DFT-PBEsol run on Ti₅In₃ (Cmmm), using the Ti₅Mg₃ cell parameters finished: bulk modulus = 112 GPa